Calculated properties

| formula | space group | case | functional | remark | distance from the Gd atom to its nearest neighbour, As (charge +2) [Å] | displacement of the Gd atom from the lattice site (charge +2) [Å] | distance from the Gd atom to its nearest neighbour, As (charge +1) [Å] | displacement of the Gd atom from the lattice site (charge +1) [Å] | distance from the Gd atom to its nearest neighbour, As (charge 0) [Å] | displacement of the Gd atom from the lattice site (charge 0) [Å] |
|---|---|---|---|---|---|---|---|---|---|---|
| cubic BAs | F-43m | Gd at the B position (Gd_B) | DD-RSH-CAM | this charge state isn't settled | 2.50 | 0.94 | 2.54 | 0.91 | 2.48 | 1.03 |